ordered InP0.875As0.125 (Fmm2) was studied in GFN1-xTB (tight binding), where its lowest optical phonon at the zone centre (negative if imaginary) equals 45.41 cm⁻¹. Within PBEsol, Ag2BiSbO4 (C2) is found to have a lowest optical phonon at the zone centre (negative if imaginary) of 27.11 cm⁻¹. Sc2SbSe (Pmmn) was studied in PET-OMAD-S (machine-learned potential), where its lowest optical phonon at the zone centre (negative if imaginary) equals 73.49 cm⁻¹. Within SevenNet-l3i5 (machine-learned potential), Er2NO (R-3m) (remark: not the ground state) is found to have a lowest optical phonon at the zone centre (negative if imaginary) of 97.38 cm⁻¹. Within SevenNet-0 (machine-learned potential), CaMg2As2O8 (R-3) is found to have a lowest optical phonon at the zone centre (negative if imaginary) of -114.6 cm⁻¹. intermetallic MnFe2PtPd2 (P2/m) was studied in PET-OMat-S (machine-learned potential) (remark: not the ground state), where its lowest optical phonon at the zone centre (negative if imaginary) equals 57.90 cm⁻¹. the lead vanadium oxide PbV2O6 (Pmma) was studied in MACE-MPA-0 (machine-learned potential), where its lowest optical phonon at the zone centre (negative if imaginary) equals -370.8 cm⁻¹. D022 TiAl3 (I4/mmm) was studied in PET-OMat-S (machine-learned potential), where its lowest optical phonon at the zone centre (negative if imaginary) equals 200.1 cm⁻¹.